Task: estimate the SevenNet-0 (machine-learned potential) result for SnPbLa2O6 (R3, No. 146).
Answer: bulk modulus K 84 GPa

Q: What does r²SCAN give for MnFeBaP2 (I-4m2, No. 119) (remark: doubtful: this method may have relaxed the cell to another structure than the given one)?
A: The bulk modulus K is 58 GPa.

Task: estimate the GGA-PBEsol result for Ba3ZnO4 (R-3c).
Answer: bulk modulus K 79 GPa

Q: What does SevenNet-0 (machine-learned potential) give for GaIr4La2Ge3 (P-4m2, No. 115)?
A: The bulk modulus K is 131 GPa.

Task: estimate the GGA-PBEsol result for Ta3W6Mo2 (C2/m).
Answer: bulk modulus K 285 GPa

Q: What does r²SCAN give for GaScY2N4 (Cmmm, No. 65)?
A: The bulk modulus K is 173 GPa.

Q: What does PET-OMat-S (machine-learned potential) give for Al8Ag2Ni3Rh3 (P4/mmm, No. 123)?
A: The bulk modulus K is 148 GPa.

Task: estimate the rigid-ion Morse (force field) result for MgSc2SnO6 (R3).
Answer: bulk modulus K 179 GPa

Q: What does PET-OMat-S (machine-learned potential) give for NiSr2I (P2_1/m, No. 11)?
A: The bulk modulus K is 19 GPa.

Task: estimate the GGA-PBEsol result for CoPt (P4/nmm).
Answer: bulk modulus K 258 GPa

Task: estimate the r²SCAN result for AlCdAsTe (R3m, No. 160).
Answer: bulk modulus K 55 GPa

Q: What does PET-MAD-S 1.6+D3(BJ) (machine-learned potential) give for C2N2Se4 (P2_1/c, No. 14)?
A: The bulk modulus K is 11 GPa.